BAs (boron arsenide), (110)-oriented slab, roughly 14 Å in thickness, outermost As sites occupied by P by DFT (PBEsol) → workfunction 5.11 eV
AgBiPCl [R3m, no. 160], freestanding sheet, 1L by rev-vdW-DF2 (remark: doubtful) → VBM depth below vacuum 4.16 eV
Mn₂BiSbSe₄I₂ [Cm, no. 8] by DFT (PBE) (remark: doubtful: it includes the strain energy of another functional's geometry) → formation enthalpy -0.38 eV/atom
GaAlPSb(112̄0) slab [R3m, no. 160], t_film = 4.1 Å by DFT (PBE) → VBM depth below vacuum 5.24 eV
GeSiO4 [P21], (001) surface, 21.1 Å film by HSE06@PBE → VBM depth below vacuum 9.51 eV
ordered LiCl₀.₇₅Br₀.₂₅ [R3̄m, no. 166] by PET-OMat-S (machine-learned potential) → mean atomic volume 18.0 A^3/atom
Hf₄Sn₂SiGeO₁₆ [P4̄m2, no. 115] by MACE-MPA-0 (machine-learned potential) → formation enthalpy -2.76 eV/atom
TaNbO5 [Pmn21] by HSE06@PBE → calculated lowest direct band-gap energy E_dir 4.799 eV